Computed values

orthorhombic RePt3O6 (Cmmm), cell parameters taken from MnPt3O6; r²SCAN (remark: doubtful); Re-site bond length averaged over the 8 nearest neighbours: 2.158 Å